First-principles data

Formula & Case & Functional & Remark & Ga 2p3/2 binding energy (referenced to the vacuum level of the adsorbate-free surface, calibrated to one measured line) [eV] \\
\hline
OH-covered β-Ga$_{2}$O$_{3}$(010) (terminal hydroxyl density 5.8 nm⁻², bridging hydroxyl density 5.8 nm⁻²) & surface Ga atom (bonded to 5 O, and to N of the adsorbate; 1.6 Å below the adsorbate-free surface's top heavy atom) beside the adsorbed product of the step O-H* + ZrCp(NMe2)3 → O-Zr(C5H5)(NMe2)2* + HNMe2, adsorbed at a surface density of 0.73 × 10¹⁴ per cm² & HSE06 ΔSCF on r2SCAN+rVV10 geometries & its lab check passed, but had no case like this; its calibration, in a metal, may not carry over; the product may have lower forms & 1122.40 \\